YInV2O8 in I-4 / HSEsol (remark: doubtful: it includes the strain energy of another functional's geometry) / mixing energy relative to YVO4 and InVO4 in the I41/a structure: 7.471 meV per atom